Relaxed structures from a DFT study of CHF3 adsorbed on fluorinated anatase TiO2(101), with 5.2 terminal F and 5.2 bridging F per nm²

They can include metastable forms and reference structures, such as a clean host or a free molecule. Learned potentials proposed many of the starting structures, and made any amorphous part.

A slab (CF27HO84Ti48), relaxed in r2SCAN+rVV10 with the first 42 atoms held:
161
Lattice="11.3252 0 0 0 10.2475 0 0 0 32" pbc="T T F"
F 3.767 3.546 5.002
F 7.538 3.544 5.002
F 11.314 3.545 5
F 1.879 8.669 5.002
F 5.65 8.667 5.001
F 9.429 8.669 5.001
F 3.764 1.224 6.089
F 7.542 1.224 6.09
F 11.317 1.224 6.089
F 1.877 6.347 6.089
F 5.652 6.347 6.089
F 9.429 6.348 6.089
Ti 3.766 3.128 6.697
Ti 7.542 3.128 6.697
Ti 11.317 3.127 6.695
Ti 1.878 8.25 6.697
Ti 5.652 8.25 6.696
Ti 9.428 8.251 6.696
O 1.878 3.411 6.979
O 5.653 3.412 6.982
O 9.428 3.411 6.98
O 3.765 8.535 6.982
O 7.541 8.535 6.98
O 11.316 8.536 6.98
O 3.765 4.921 7.495
O 7.541 4.921 7.494
O 11.316 4.92 7.494
O 1.878 10.044 7.495
O 5.653 10.044 7.493
O 9.428 10.045 7.494
Ti 3.766 0.142 7.724
Ti 7.541 0.141 7.724
Ti 11.317 0.142 7.724
Ti 1.879 5.265 7.725
Ti 5.654 5.265 7.725
Ti 9.43 5.266 7.725
O 3.767 1.957 8.402
O 7.542 1.957 8.403
O 11.316 1.958 8.403
O 1.879 7.081 8.402
O 5.655 7.081 8.403
O 9.43 7.081 8.403
O 1.878 4.925 9.568
O 5.653 4.925 9.567
O 9.429 4.925 9.567
O 3.766 10.049 9.568
O 7.54 10.048 9.568
O 11.316 10.049 9.568
Ti 3.766 1.676 10.265
Ti 7.542 1.676 10.264
Ti 11.317 1.676 10.264
Ti 1.879 6.8 10.265
Ti 5.654 6.801 10.264
Ti 9.429 6.8 10.265
O 1.879 2.019 10.468
O 5.654 2.019 10.468
O 9.429 2.019 10.469
O 3.766 7.144 10.467
O 7.542 7.144 10.468
O 11.317 7.144 10.468
O 3.766 3.509 11.024
O 7.542 3.509 11.023
O 11.317 3.509 11.025
O 1.879 8.633 11.025
O 5.654 8.633 11.026
O 9.429 8.633 11.026
Ti 1.879 3.855 11.223
Ti 5.654 3.854 11.221
Ti 9.429 3.854 11.221
Ti 3.766 8.979 11.221
Ti 7.542 8.979 11.222
Ti 11.317 8.979 11.223
O 3.766 0.588 11.907
O 7.542 0.589 11.907
O 11.317 0.589 11.908
O 1.88 5.713 11.907
O 5.654 5.713 11.906
O 9.43 5.713 11.906
O 1.878 3.557 13.095
O 5.655 3.556 13.093
O 9.428 3.555 13.093
O 3.766 8.678 13.096
O 7.542 8.679 13.095
O 11.317 8.679 13.095
Ti 3.766 0.286 13.775
Ti 7.542 0.287 13.775
Ti 11.317 0.286 13.775
Ti 1.879 5.41 13.775
Ti 5.654 5.412 13.772
Ti 9.43 5.412 13.774
O 1.879 0.632 13.979
O 5.654 0.633 13.977
O 9.429 0.635 13.977
O 3.766 5.761 13.976
O 7.541 5.759 13.976
O 11.317 5.759 13.976
O 3.766 2.122 14.53
O 7.541 2.122 14.541
O 11.318 2.122 14.538
O 1.879 7.246 14.541
O 5.654 7.246 14.54
O 9.429 7.245 14.538
Ti 5.653 2.458 14.747
Ti 9.43 2.46 14.746
Ti 3.766 7.585 14.749
Ti 7.542 7.584 14.748
Ti 1.88 2.459 14.751
Ti 11.317 7.583 14.751
O 1.881 4.347 15.432
O 5.65 4.347 15.426
O 9.432 4.348 15.426
O 3.768 9.472 15.433
O 7.541 9.471 15.431
O 11.316 9.47 15.431
O 1.889 2.189 16.607
O 5.641 2.191 16.608
O 9.432 2.194 16.608
O 3.765 7.315 16.612
O 7.543 7.314 16.609
O 11.317 7.314 16.611
Ti 1.878 4.028 17.262
Ti 5.655 4.035 17.254
Ti 9.431 4.035 17.258
Ti 3.765 9.159 17.265
Ti 7.542 9.16 17.263
Ti 11.318 9.159 17.263
O 3.766 4.353 17.528
O 7.545 4.375 17.493
O 11.316 4.374 17.503
O 1.88 9.491 17.514
O 5.653 9.491 17.518
O 9.43 9.488 17.515
O 3.766 0.757 18.046
O 7.543 0.756 18.021
O 11.316 0.755 18.029
O 1.883 5.876 18.039
O 5.651 5.879 18.014
O 9.428 5.879 18.044
Ti 1.879 1.033 18.343
Ti 5.654 1.035 18.331
Ti 9.43 1.036 18.325
Ti 3.766 6.158 18.322
Ti 7.541 6.159 18.318
Ti 11.318 6.159 18.331
F 1.824 2.932 18.904
F 5.718 2.946 18.904
F 9.424 2.942 18.905
F 3.764 8.06 18.909
F 7.54 8.058 18.908
F 11.32 8.062 18.91
F 1.866 0.59 20.027
F 5.676 0.615 20.022
F 9.424 0.617 20.019
F 3.804 5.741 20.023
F 7.498 5.714 20.012
F 11.319 5.732 20.022
F 3.743 2.866 20.868
H 5.282 4.069 21.329
C 4.552 3.409 21.8
F 5.159 2.413 22.45
F 3.789 4.082 22.663

A slab (CF27HO84Ti48), relaxed in r2SCAN+rVV10 with the first 42 atoms held:
161
Lattice="11.3252 0 0 0 10.2475 0 0 0 32" pbc="T T F"
F 3.767 3.546 5.002
F 7.538 3.544 5.002
F 11.314 3.545 5
F 1.879 8.669 5.002
F 5.65 8.667 5.001
F 9.429 8.669 5.001
F 3.764 1.224 6.089
F 7.542 1.224 6.09
F 11.317 1.224 6.089
F 1.877 6.347 6.089
F 5.652 6.347 6.089
F 9.429 6.348 6.089
Ti 3.766 3.128 6.697
Ti 7.542 3.128 6.697
Ti 11.317 3.127 6.695
Ti 1.878 8.25 6.697
Ti 5.652 8.25 6.696
Ti 9.428 8.251 6.696
O 1.878 3.411 6.979
O 5.653 3.412 6.982
O 9.428 3.411 6.98
O 3.765 8.535 6.982
O 7.541 8.535 6.98
O 11.316 8.536 6.98
O 3.765 4.921 7.495
O 7.541 4.921 7.494
O 11.316 4.92 7.494
O 1.878 10.044 7.495
O 5.653 10.044 7.493
O 9.428 10.045 7.494
Ti 3.766 0.142 7.724
Ti 7.541 0.141 7.724
Ti 11.317 0.142 7.724
Ti 1.879 5.265 7.725
Ti 5.654 5.265 7.725
Ti 9.43 5.266 7.725
O 3.767 1.957 8.402
O 7.542 1.957 8.403
O 11.316 1.958 8.403
O 1.879 7.081 8.402
O 5.655 7.081 8.403
O 9.43 7.081 8.403
O 1.878 4.925 9.568
O 5.653 4.925 9.568
O 9.429 4.924 9.568
O 3.766 10.049 9.567
O 7.54 10.049 9.567
O 11.316 10.049 9.567
Ti 3.766 1.676 10.265
Ti 7.541 1.676 10.264
Ti 11.316 1.676 10.264
Ti 1.878 6.8 10.265
Ti 5.654 6.799 10.265
Ti 9.429 6.799 10.265
O 1.879 2.019 10.468
O 5.654 2.019 10.468
O 9.429 2.019 10.468
O 3.766 7.142 10.468
O 7.542 7.142 10.469
O 11.316 7.142 10.469
O 3.766 3.509 11.025
O 7.541 3.509 11.026
O 11.316 3.509 11.026
O 1.879 8.633 11.023
O 5.654 8.632 11.024
O 9.429 8.632 11.025
Ti 1.878 3.854 11.222
Ti 5.654 3.854 11.223
Ti 9.429 3.854 11.222
Ti 3.766 8.978 11.22
Ti 7.541 8.978 11.222
Ti 11.316 8.979 11.222
O 3.766 0.589 11.906
O 7.542 0.589 11.906
O 11.316 0.589 11.907
O 1.879 5.712 11.907
O 5.654 5.712 11.907
O 9.429 5.711 11.907
O 1.878 3.555 13.095
O 5.654 3.555 13.095
O 9.429 3.553 13.096
O 3.766 8.678 13.093
O 7.541 8.68 13.094
O 11.318 8.68 13.094
Ti 3.767 0.287 13.774
Ti 7.542 0.286 13.774
Ti 11.316 0.286 13.774
Ti 1.879 5.41 13.775
Ti 5.654 5.41 13.775
Ti 9.429 5.408 13.775
O 1.878 0.635 13.976
O 5.654 0.634 13.976
O 9.429 0.635 13.977
O 3.767 5.758 13.977
O 7.542 5.755 13.978
O 11.317 5.755 13.978
O 3.767 2.121 14.539
O 7.542 2.121 14.54
O 11.316 2.121 14.542
O 1.878 7.245 14.539
O 5.654 7.245 14.537
O 9.429 7.245 14.529
Ti 1.878 2.459 14.749
Ti 3.767 7.583 14.746
Ti 7.543 7.581 14.749
Ti 11.315 7.581 14.749
Ti 5.654 2.459 14.75
Ti 9.429 2.46 14.75
O 1.879 4.346 15.43
O 5.654 4.346 15.431
O 9.429 4.345 15.433
O 3.766 9.471 15.427
O 7.545 9.47 15.43
O 11.313 9.469 15.43
O 1.88 2.191 16.61
O 5.655 2.19 16.611
O 9.428 2.189 16.615
O 3.768 7.316 16.608
O 7.552 7.31 16.605
O 11.306 7.312 16.607
Ti 1.879 4.037 17.262
Ti 5.655 4.035 17.262
Ti 9.429 4.036 17.266
Ti 3.767 9.159 17.258
Ti 7.54 9.154 17.26
Ti 11.318 9.155 17.26
O 3.767 4.365 17.514
O 7.542 4.367 17.515
O 11.316 4.367 17.514
O 1.881 9.495 17.5
O 5.652 9.497 17.501
O 9.428 9.478 17.53
O 3.766 0.755 18.037
O 7.545 0.751 18.037
O 11.314 0.753 18.024
O 1.88 5.879 18.026
O 5.654 5.878 18.029
O 9.429 5.879 18.047
Ti 1.879 1.036 18.321
Ti 5.654 1.035 18.328
Ti 9.429 1.034 18.322
Ti 3.767 6.16 18.325
Ti 7.54 6.158 18.338
Ti 11.317 6.158 18.335
F 1.877 2.939 18.908
F 5.657 2.938 18.909
F 9.429 2.939 18.91
F 0.043 8.06 18.902
F 3.765 8.065 18.905
F 7.488 8.056 18.895
F 1.863 0.61 20.016
F 5.654 0.61 20.021
F 9.446 0.628 20.029
F 0.008 5.727 20.025
F 3.764 5.739 20.019
F 7.528 5.728 20.029
F 9.455 7.966 20.895
F 7.638 8.959 21.557
C 8.863 8.58 21.937
H 9.453 9.441 22.252
F 8.742 7.691 22.926

A slab (CF27HO84Ti48), relaxed in r2SCAN+rVV10 with the first 42 atoms held:
161
Lattice="11.3252 0 0 0 10.2475 0 0 0 32" pbc="T T F"
F 3.767 3.546 5.002
F 7.538 3.544 5.002
F 11.314 3.545 5
F 1.879 8.669 5.002
F 5.65 8.667 5.001
F 9.429 8.669 5.001
F 3.764 1.224 6.089
F 7.542 1.224 6.09
F 11.317 1.224 6.089
F 1.877 6.347 6.089
F 5.652 6.347 6.089
F 9.429 6.348 6.089
Ti 3.766 3.128 6.697
Ti 7.542 3.128 6.697
Ti 11.317 3.127 6.695
Ti 1.878 8.25 6.697
Ti 5.652 8.25 6.696
Ti 9.428 8.251 6.696
O 1.878 3.411 6.979
O 5.653 3.412 6.982
O 9.428 3.411 6.98
O 3.765 8.535 6.982
O 7.541 8.535 6.98
O 11.316 8.536 6.98
O 3.765 4.921 7.495
O 7.541 4.921 7.494
O 11.316 4.92 7.494
O 1.878 10.044 7.495
O 5.653 10.044 7.493
O 9.428 10.045 7.494
Ti 3.766 0.142 7.724
Ti 7.541 0.141 7.724
Ti 11.317 0.142 7.724
Ti 1.879 5.265 7.725
Ti 5.654 5.265 7.725
Ti 9.43 5.266 7.725
O 3.767 1.957 8.402
O 7.542 1.957 8.403
O 11.316 1.958 8.403
O 1.879 7.081 8.402
O 5.655 7.081 8.403
O 9.43 7.081 8.403
O 1.878 4.925 9.567
O 5.654 4.925 9.568
O 9.429 4.925 9.568
O 3.766 10.049 9.567
O 7.54 10.048 9.567
O 11.316 10.049 9.567
Ti 3.766 1.676 10.264
Ti 7.542 1.675 10.264
Ti 11.316 1.676 10.264
Ti 1.879 6.8 10.265
Ti 5.654 6.8 10.265
Ti 9.429 6.799 10.265
O 1.879 2.019 10.468
O 5.654 2.019 10.468
O 9.429 2.019 10.469
O 3.766 7.143 10.467
O 7.542 7.143 10.468
O 11.317 7.143 10.468
O 3.766 3.509 11.024
O 7.541 3.508 11.025
O 11.316 3.509 11.025
O 1.879 8.632 11.025
O 5.654 8.632 11.026
O 9.429 8.633 11.025
Ti 1.879 3.854 11.221
Ti 5.654 3.854 11.221
Ti 9.429 3.854 11.223
Ti 3.766 8.979 11.222
Ti 7.542 8.978 11.222
Ti 11.316 8.979 11.222
O 3.766 0.589 11.906
O 7.542 0.587 11.906
O 11.316 0.589 11.907
O 1.879 5.712 11.906
O 5.654 5.712 11.907
O 9.428 5.713 11.907
O 1.879 3.555 13.094
O 5.652 3.555 13.094
O 9.43 3.556 13.095
O 3.766 8.679 13.095
O 7.542 8.678 13.095
O 11.316 8.679 13.095
Ti 3.766 0.287 13.774
Ti 7.542 0.285 13.773
Ti 11.316 0.287 13.774
Ti 1.878 5.411 13.774
Ti 5.654 5.41 13.774
Ti 9.428 5.41 13.775
O 1.879 0.635 13.976
O 5.654 0.633 13.975
O 9.429 0.632 13.977
O 3.767 5.758 13.977
O 7.541 5.759 13.977
O 11.316 5.759 13.976
O 3.767 2.121 14.539
O 7.541 2.122 14.53
O 11.316 2.121 14.539
O 1.879 7.245 14.537
O 5.654 7.245 14.54
O 9.428 7.245 14.54
Ti 1.878 2.46 14.747
Ti 5.655 2.458 14.746
Ti 3.766 7.583 14.749
Ti 11.316 7.583 14.748
Ti 9.428 2.458 14.75
Ti 7.541 7.583 14.752
O 1.877 4.347 15.426
O 5.658 4.345 15.429
O 9.425 4.346 15.432
O 3.767 9.471 15.43
O 7.539 9.47 15.432
O 11.317 9.47 15.43
O 1.878 2.193 16.608
O 5.665 2.186 16.606
O 9.418 2.188 16.608
O 3.765 7.315 16.61
O 7.541 7.315 16.613
O 11.316 7.315 16.61
Ti 1.877 4.038 17.259
Ti 5.652 4.037 17.261
Ti 9.429 4.031 17.262
Ti 3.764 9.158 17.261
Ti 7.542 9.157 17.263
Ti 11.315 9.159 17.261
O 3.763 4.375 17.498
O 7.541 4.353 17.534
O 11.317 4.373 17.503
O 1.878 9.489 17.513
O 5.654 9.492 17.515
O 9.428 9.492 17.51
O 3.765 0.755 18.025
O 7.541 0.756 18.043
O 11.316 0.755 18.029
O 1.878 5.88 18.037
O 5.656 5.877 18.028
O 9.425 5.877 18.033
Ti 1.878 1.038 18.323
Ti 5.652 1.039 18.317
Ti 9.428 1.034 18.336
Ti 3.766 6.158 18.327
Ti 7.542 6.155 18.336
Ti 11.315 6.16 18.326
F 1.879 2.942 18.904
F 5.593 2.94 18.891
F 9.484 2.932 18.903
F 3.768 8.062 18.909
F 7.542 8.064 18.91
F 11.312 8.063 18.908
F 1.883 0.618 20.018
F 5.646 0.636 20.025
F 9.437 0.588 20.024
F 3.773 5.731 20.019
F 11.313 5.735 20.019
F 7.537 5.753 20.033
F 7.592 2.817 20.843
F 5.729 3.603 21.64
C 6.798 2.853 21.931
H 6.498 1.843 22.211
F 7.475 3.446 22.916
